First-principles data

Compound, System, Method, Remark, Smallest-magnitude principal component of the indium-115 hyperfine interaction [MHz], ¹¹⁵In A-tensor principal component (middle in magnitude) [MHz], ¹¹⁵In hyperfine A-tensor eigenvalue with the largest absolute value [MHz]
bixbyite In₂O₃, "Ti_In–N_O pair, charge +1, spin 1/2, on the In site with 6 O at a mean 2.19 Å, about C1 symmetry, nucleus: In with 5 O at 2.18 to 2.21 Å and 1 N at 2.28 Å, 2.28 Å from the atom with the most spin", HSE, this charge is never the stable one; the isotropic part lacks core polarization, -118, -122, -125